Simulation summary

[r2SCAN+rVV10] La,Y-codoped polar orthorhombic (Pca2_1) ZrO2 with La on 3.12% and Y on 3.12% of the cation sites and compensating vacancies on 1.56% of the O sites, σ = 0, single SQS configuration, Zr30LaYO63 (remark: not checked against measurements): mean optical dielectric constant = 5.00
[harmonic transition-state theory on optB88-vdW//rev-vdW-DF2] the reaction MoBr* + H* → Mo* + HBr* on Si-terminated tetragonal MoSi2(112) (remark: the same calculation in rev-vdW-DF2 missed its lab check on barriers): log10 of the forward rate constant in s⁻¹ at 200 °C, per site at unit coverages = -14.6, log10 of the forward rate constant in s⁻¹ at 300 °C, per site at unit coverages = -9.8, log10 of the forward rate constant in s⁻¹ at 400 °C, per site at unit coverages = -6.3, log10(k_rev/s⁻¹) at 300 °C, per site at unit coverages = 11.2
[optB88-vdW//r2SCAN+rVV10] amorphous TiO2 with 4.1 OH/nm², reaction O-H* + MoF6 → O-MoF5* + HF (with that O pulled off the surface in the product's settled form), A = 1.46 nm² per cell (remark: r2SCAN+rVV10 missed its lab check on barriers; a higher saddle may lie on the way; an unconfirmed saddle; one patch of a glass that a learned potential made): activation barrier from the adsorbed state = 0.61 eV, transition-state energy relative to the separated reactants = -0.16 eV
[ωB97M-V//r2SCAN+rVV10] amorphous HfO2 with 6.7 OH/nm², reaction O-H* + HfCp(NMe2)3 → O-Hf(NMe2)3* + CpH (HfCp(NMe2)3 = (cyclopentadienyl)tris(dimethylamido)hafnium), A = 1.19 nm² per cell (remark: r2SCAN+rVV10 missed its lab check on barriers; a higher saddle may lie on the way; crowded by its periodic images; includes a rearrangement of the surface; one patch of a glass that a learned potential made; other bonds change too): activation barrier from the adsorbed state = 1.53 eV